Computed values

crystal & case & functional & remark & net growth per cycle (GPC) of Cu at 400 °C [atoms/nm²] \\
\hline
thermal ALD of Cu on Cu(111) from [Cu(iPr-amd)]2, then Si2H6 & doses: 10 Pa for 2 s then 100 Pa for 10 s, with 5 s purges, iPr-amd: N,N'-diisopropylacetamidinate & a mean-field microkinetic model on optB88-vdW//rev-vdW-DF2 (worse than guessing on published processes) & this model missed its lab check; the precursor already loosens a ligand as it lands; the model has no sink for the precursor's carbon, so any that stays limits growth; unlimited, CVD-like growth from an endless supply of gas, with solid C favoured & 55000 \\